Crystal; Case; Theory; Imaginary frequency magnitude [cm⁻¹]; W–Si distance for the extra bond between the two reactants [angstrom]; Mayer bond order (MBO) of the additional W–Si bond linking the reactants; sum of Hirshfeld charges on the atoms of the first reactant [e]
WOCl4 + Si2H6 → WH(O)Cl3 + SiH3SiH2Cl ligand-exchange transition state in the gas phase; on the S = 0 spin surface; ωB97X-D3(BJ); 139; 3.12; 0.19; -0.01